Computed values

At the r2SCAN level, Cu2GeSeS2 in Imm2 shows a mean net atomic charge of Cu from Bader analysis of 0.52 e, a mean net atomic charge of Ge from Bader analysis of 1.14 e, a mean net atomic charge of Se from Bader analysis of -0.57 e and a mean net atomic charge of S from Bader analysis of -0.81 e.
According to r2SCAN, ZnAu3Cu6 in P21/m has a mean net atomic charge of Cu from Bader analysis of 0.19 e, a mean net atomic charge of Au from Bader analysis of -0.48 e and a mean net atomic charge of Zn from Bader analysis of 0.31 e.